Calculations on γ-MnO2 (001) (C2/m) (10.5 Å film) with r2SCAN+rVV10 (remark: not the ground state) yield a total magnetic moment per atom of 1.00 μB per atom. Calculations on Cs3KNiO4 (Cm) with optPBE-vdW yield a total magnetic moment per atom of 0.22 μB per atom. With PBEsol, we obtain for Al5Co4Pd (101) (P4/mmm) (5.5 Å film) a total magnetic moment per atom of 0.30 μB per atom. With GAM, we obtain for Fe5AgPt3Ni (Pmm2) a total magnetic moment per atom of 1.71 μB per atom. With HSE06, we obtain for GaMnRuTa (110) (F-43m) (8.5 Å film) a total magnetic moment per atom of 0.50 μB per atom. Calculations on CoI2O6 (P2_1) with LDA+U yield a total magnetic moment per atom of 0.33 μB per atom. Calculations on VMoSn3Te10 (Cm) with r2SCAN yield a total magnetic moment per atom of 0.22 μB per atom. Calculations on Co3La2Pt6Rh (C2/m) with r2SCAN (remark: not the ground state) yield a total magnetic moment per atom of 0.62 μB per atom.